Calculated properties

Formula & Space group & System & Method & Remark & Result \\
\hline
Zn$_2$GeSiN$_4$ & I-4 & $\mathrm{V_{Zn}}$ center, on the 2c site with fractional coordinates (0, 0.5, 0.25) & r²SCAN with HSE06 band edges & - & (2-/-) level relative to the valence band maximum 1.77 eV; (2-/-) level's depth below the conduction band minimum 2.23 eV \\
alpha-alumina & R-3c & nearest-neighbor $\mathrm{N_{O}}$–$\mathrm{Hf_{Al}}$ pair & r²SCAN & - & (+/2+) level relative to the valence band maximum 0.10 eV; (0/+) level relative to the valence band maximum 1.41 eV; acceptor ionization energy (-/0) 6.72 eV; (2-/-) level relative to the valence band maximum 7.02 eV \\
B4C & Cm & F on C's site, site 2a at 0.82 0 0.7 & r²SCAN with HSE06 band edges & further charges may be stable & (+/3+) level relative to the valence band maximum 0.07 eV; (+/3+) level's depth below the conduction band minimum 3.73 eV; (-/+) level relative to the valence band maximum 1.84 eV; (-/+) level's depth below the conduction band minimum 1.96 eV \\
Zr$_3$O$_3$N$_2$ & Cmcm & $\mathrm{V_{N}}$ center & r²SCAN with HSE06 band edges & - & (2+/3+) level relative to the valence band maximum 1.65 eV; (2+/3+) level's depth below the conduction band minimum 2.43 eV; (+/2+) level relative to the valence band maximum 2.19 eV; (+/2+) level's depth below the conduction band minimum 1.88 eV \\